Computed values

compound  space group  case  method  remark  result
Zr₃RhNiAuZn₃  #143  neutral point defect Au_Zn, simulation box of 27 atoms  HSE06  -  density of states within about 0.4 eV of the Fermi energy 0.534 states/eV per atom
zinc-blende CdS  F-43m  Te substituting for Cd, 1 in 16  PBEsol+D3(BJ)  doubtful: it includes the strain energy of another functional's geometry  ΔE_sub 2.79 eV
vacancy-ordered double perovskite Cs₂SnBr₆(111) surface  -  d_slab = 18.7 Å  r2SCAN  -  IP 6.55 eV
MgSc₂Br₆  #12  neutral point defect Scᵢ, 27-atom cell, chemical potentials of the pure elements  r²SCAN+D3(BJ)  -  energy of formation 1.49 eV